Simulation summary

| crystal | space group | system | theory | remark | result |
|---|---|---|---|---|---|
| hexagonal Ir3Co3Al2 | P-6m2 | - | DFT (LDA) | doubtful | ΔHf -0.26 eV/atom |
| B20 CoSi | P213 | +3.6% biaxial strain in the (001) plane | DFT-PBE | - | calculated bandgap energy 0.00 eV |
| orthorhombic BaPbTi2O6 | Pmm2 | biaxially strained by +3% in the (100) plane | DFT-HSE06 | - | calculated bandgap energy 3.66 eV |
| monoclinic ScGaAl2N4 | Cm | - | DFT-PBE | - | calculated bandgap energy 2.93 eV |